DFT results

Formula	Space group	Theory	Nearest-neighbour Ir–Si distance [Å]	Nearest-neighbour Rh–Si distance [Å]	dNN(Zn–Zn) [Å]
RhIrZn4Si2	No. 187	r²SCAN	2.33	2.33	2.63